formula & space group & system & theory & remark & average volume per atom [Å³ per atom] \\
\hline
Cd5SSe3Te & I4mm, No. 107 & - & SOGGA & - & 22.6 \\
iron tetrafluoride (FeF4) & Cmmm, No. 65 & +1.5% uniaxial strain along [100] & r2SCAN+rVV10 & not the ground state; doubtful: two programs disagree under rVV10 & 12.0 \\
ordered In0.75Al0.25Sb & R3m, No. 160 & - & GGA-PBEsol & - & 33.2 \\
Zn2SSe & P-4m2 & at 3 GPa & Stillinger-Weber (force field) & - & 20.6 \\
Co4N & Pm-3m & - & r²SCAN & - & 10.2 \\
Mg2SrAs2 & P-3m1, No. 164 & +3% uniaxial strain along [0001] & GGA-PBEsol & - & 25.1 \\
Y4Al3GaO12 & P-1 & - & r²SCAN & - & 10.4 \\
Mg4Se3O & P-43m, No. 215 & - & LDA & - & 20.9 \\
Ag3Au2 & C2/m, No. 12 & - & MACE-MPA-0 (machine-learned potential) & - & 18.0 \\
AuTa & P4/mmm, No. 123 & - & HSE & - & 17.3 \\
AlBNAs & R3m & -1% biaxial strain in the (11-20) plane & MS2 & - & 12.1 \\
AlRh5CoMo & Pmmm, No. 47 & - & HSEsol & - & 12.9 \\
La3GeSeS & C2 & - & r²SCAN & - & 28.5 \\
In2CuPSe2 & I-4m2, No. 119 & at 4 GPa & SCAN+rVV10 & - & 23.3 \\
Zn2NaKP2 & P4mm, No. 99 & - & B3PW91 & - & 21.6 \\
TaNb2Sb3 & Imm2 & - & optB88-vdW & - & 22.0 \\